We ran HSE06 on r²SCAN geometries on an O atom (bonded to 1 In and 3 Ga; 3.80 Å from the defect) at interstitial H (charge +1; as a hydroxyl; nearest metals Ga at 2.3 Å, Ga at 2.5 Å, In at 3.2 Å, Ga at 3.4 Å and In at 3.5 Å) in a-InGaZnO4 (cooling rate 270 K/ps) (remark: such values missed their lab check; a learned potential made the glass; includes a lasting rearrangement of the glass) and found that its electric quadrupole coupling constant C_Q of the O-17 nucleus is -3.45 MHz.